Calculated properties

r²SCAN gives NdCo₁₂B₆(101̄1) (R3̄m) (top layer half a plane of Nd, then 2 Co) a work function φ of 3.82 eV.
r²SCAN gives NiCu₃(0001) (R3̄m) (top layer Cu, then Cu and Ni) a work function φ of 4.88 eV.
r²SCAN gives Ba₅Ti₄MoO₁₅(1 1 0) (Cmmm) (top layer O (out of BaO), then O (out of MoO₂), Ba (out of BaO), TiO (out of TiO₂) and BaO) a work function φ of 3.76 eV.
r²SCAN predicts that Sr(BF₄)₃(101̄1) (P6₃/m) (top layer half a plane of F, then F (out of BF), F (out of BF), B (out of BF), F, B (out of BF), half a plane of F and 3 F) (remark: The work function lies outside the usual range, so it may be wrong) has a work function φ of 10.31 eV.
r²SCAN predicts that the (001) surface of Sc5Ag4Si6 (Immm) (ending in Sc over 2 Ag) has a work function φ of 2.46 eV.
r²SCAN gives the (112) surface of Fe2MnGa (I4/mmm) (ending in Fe2MnGa over Fe2MnGa) a work function φ of 4.62 eV.
r²SCAN gives SrMgAu₂Ga(1 0 1) (I4̄m2) (top layer Sr, then Ga) a work function φ of 2.41 eV.
r²SCAN predicts that SrAu₄Cd₂(2 1 1) (I4/mmm) (top layer Au, then Cd) has a work function φ of 3.86 eV.
r²SCAN gives the (011) surface of Ba2Cu3O5 (Immm) (ending in O over Cu) a work function φ of 5.65 eV.
r²SCAN gives V₃Sn(1 1 1) (Pm3̄n) (top layer 3 V, then Sn) a work function φ of 3.86 eV.
r²SCAN predicts that BaCa₁₄Mg(0 1 1) (Amm2) (top layer 4 Ca, then Ca₃Mg) has a work function φ of 2.86 eV.
r²SCAN predicts that TaFeAs(0 0 1) (Pnma) (top layer Fe, then As) has a work function φ of 4.09 eV.
r²SCAN gives VNiGe(2 1 0) (Pnma) (top layer Ge, then V) a work function φ of 4.75 eV.
r²SCAN gives ordered W₀.₈₇₅Mo₀.₁₂₅(1 1 0) (Im3̄m) (top layer W₃Mo, then 4 W) a work function φ of 4.79 eV.
r²SCAN predicts that Hf₂ZrAl(1 0 1) (P4/mmm) (top layer half a plane of HfAl, then HfZr) has a work function φ of 3.93 eV.
r²SCAN predicts that Sr₄RhO₆(101̄1) (R3̄c) (top layer O, then 2 Sr) has a work function φ of 2.56 eV.